Within an optimally tuned hybrid (PBE-based, with a spin-orbit correction), AgGaMo₂O₈ [No. 15] is found to have a calculated smallest vertical gap minus fundamental gap at the optimally tuned hybrid level of 0.13 eV.
Within an optimally tuned hybrid (PBE-based, with a spin-orbit correction), InNb₃O₉ [No. 4] is found to have a calculated smallest vertical gap minus fundamental gap at the optimally tuned hybrid level of 0.12 eV.
Within an optimally tuned hybrid (PBE-based, with a spin-orbit correction), rhombohedral YOF [No. 166] is found to have a calculated smallest vertical gap minus fundamental gap at the optimally tuned hybrid level of 0.00 eV.
InP was studied in an optimally tuned hybrid (PBE-based, with a spin-orbit correction), where its calculated smallest vertical gap minus fundamental gap at the optimally tuned hybrid level equals 0.00 eV.
Within an optimally tuned hybrid (PBE-based, from HSE06's permittivity, with a spin-orbit correction), Ag₃PO₄ [No. 164] (permittivity: HSE06) is found to have a calculated smallest vertical gap minus fundamental gap at the optimally tuned hybrid level of 0.76 eV.
Li₄TiO₄ [No. 63] was studied in an optimally tuned hybrid (PBE-based), where its calculated smallest vertical gap minus fundamental gap at the optimally tuned hybrid level equals 0.08 eV, its tuned amount of Fock exchange in the short range equals 28.9 % and its spatial spread of the Wannier orbital on which the hybrid functional is tuned equals 0.98 Å².
Ba₄Sn₃O₁₀ [No. 64] was studied in an optimally tuned hybrid (PBE-based, with a spin-orbit correction), where its calculated smallest vertical gap minus fundamental gap at the optimally tuned hybrid level equals 0.02 eV.
LiVMoO6 [Cm] was studied in an optimally tuned hybrid (PBE-based, with a spin-orbit correction), where its calculated smallest vertical gap minus fundamental gap at the optimally tuned hybrid level equals 0.03 eV.